Calculated properties

We ran PBEsol on a neutral sodium-site vacancy in NaAlSi (P4/nmm) (24-atom supercell, referenced to the pure elements) (remark: doubtful) and found that its defect formation energy is 1.03 eV.